Calculated properties

formula  symmetry  method  remark  result
(102) tetragonal Ho$_2$RuPt surface  P4/mmm  RPBE  -  RPBE adsorption energy of H -1.02 eV; RPBE adsorption energy of N -1.10 eV; hydrogen adsorption energy minus nitrogen adsorption energy calculated with the RPBE functional 0.08 eV
trigonal Ti$_4$CrSn$_3$  P-31m  r²SCAN  -  E$_f$ -0.26 eV/atom
cubic PtBe  Pm-3m  r²SCAN  -  E$_f$ -0.77 eV/atom
ZnSe with 42% ZnS, doped with 10^15.6 cm⁻³ N, grown at 600 °C with anion share 0.22 and 10^0 bar of hydrogen, annealed at 450 °C  -  VASP (PBEsol with hybrid band edges)  hydrogen from H2 or its compound with the anion, whichever gives it the lower chemical potential  log₁₀ of the hole density in cm⁻³ 14.52; log10 of the compensating charge density in cm⁻³ 12.72
Se-doped Al$_{18}$Ga$_{28}$B$_2$N$_{48}$ under −1% strain  -  HSE (32% exact exchange) with Kumagai-Oba charge correction  -  depth of the (+/−) charge transition level 0.176 eV; optical ionization energy E$_{opt}$ 1.08 eV
4H polytype of SiC containing 10^18.5 Al dopant atoms/cm³ after growth at 1700 °C with anion share 1  -  HSE06 defect energies in mass action  -  log₁₀ of the hole density in cm⁻³ 17.41; log10 of the compensating charge density in cm⁻³ 13.06; supersaturation expressed as a chemical potential difference -0.844 eV
rhombohedral Sc$_2$SiI$_2$  R-3m  r2SCAN+rVV10  -  density 4.41 g/cc; formation energy with respect to competing phases 14 meV/atom; cohesive energy (E$_{coh}$) 4.39 eV/atom
Y5Pd2Tl  P4/mmm  r²SCAN  -  V/N 25.8 Å^3/atom
SrCa2V2O8  R-3  r²SCAN  -  density 3.89 g/cc; formation energy with respect to competing phases -23 meV/atom; cohesive energy (E$_{coh}$) 6.04 eV/atom
monoclinic ordered Ge$_{0.75}$Si$_{0.25}$O$_2$  C2/m  r²SCAN  -  V/N 8.9 Å^3/atom
rhombohedral InSnF$_3$  R-3  HSE  -  theoretical bandgap energy 2.72 eV
LaBi3O6  P2/c  r²SCAN  -  V/N 18.6 Å^3/atom